Calculated properties

DD-PBE0 on HSE06 geometries predicts that Cu substituting for Ti (CuTi) in tetragonal TiSrO3 (charge -2, spin 1/2, about C1 symmetry, nucleus: Ti with 6 O at 1.80 to 2.06 Å, 3.86 Å from the atom with the most spin) (remark: not checked against measurements; some of the distortion may be the host's own) has a ⁴⁷Ti quadrupolar coupling constant of -17.7 MHz. r²SCAN on HSE06 geometries gives interstitial H next to interstitial H in rutile TiO2 (P42/mnm) (charge 0, spin 1, about C1 symmetry, nucleus: Ti with 6 O at 1.98 to 2.04 Å, with the most spin) (remark: not checked against measurements) a ⁴⁷Ti quadrupolar coupling constant of 19.0 MHz. PBEsol on HSE06 geometries predicts that Ti on Hf's site in HfZrO4 (Pc) (polar orthorhombic phase, Hf and Zr in alternate (001) planes, charge -1, spin 1/2, about C1 symmetry, nucleus: Ti with 7 O at 2.03 to 2.42 Å, part of the defect and with the most spin) (remark: not checked against measurements) has a ⁴⁷Ti quadrupolar coupling constant of 51.7 MHz. PBEsol on HSE06 geometries gives Ti at an interstitial site (Ti_{i}) in 4H-SiC (P6_3mc) (4H polytype, charge 0, spin 1, about Cs symmetry, nucleus: Ti with 6 C at 2.13 to 2.36 Å and 6 Si at 2.20 to 2.46 Å, part of the defect and with the most spin) (remark: not checked against measurements; the ground state is unsure) a ⁴⁷Ti quadrupolar coupling constant of 17.6 MHz. HSE06 predicts that Ti on Hf's site in monoclinic HfO2 (P21/c) (charge +1, spin 1/2, about C1 symmetry, nucleus: Ti with 7 O at 1.88 to 2.24 Å, part of the defect, 2.07 Å from the atom with the most spin) (remark: not checked against measurements) has a ⁴⁷Ti quadrupolar coupling constant of 11.4 MHz and an EFG asymmetry parameter η of 0.12. DD-PBE0 on HSE06 geometries gives Ti substituting for Si next to H at an interstitial site (Ti_{Si}–H_{i}) in β-Si3N4 (charge -2, spin 1/2, about Cs symmetry, nucleus: Ti with 1 H at 1.78 Å and 4 N at 1.93 to 2.07 Å, part of the defect and with the most spin) (remark: not checked against measurements) a ⁴⁷Ti quadrupolar coupling constant of -51.6 MHz.